DFT results

* W2Bi3SbO12 (P1): HSE06 hybrid DFT computed smallest direct band-gap energy Eg,dir 3.06 eV